When a full inhibitor layer of benzoic acid (bound by PhCOOH → C7H5O2* + ½ H2) on clean Ru(0001) (1.57 nm² supercell, coverage of 1.9 molecules/nm²) is calculated with r2SCAN+rVV10, the work function is 4.11 eV.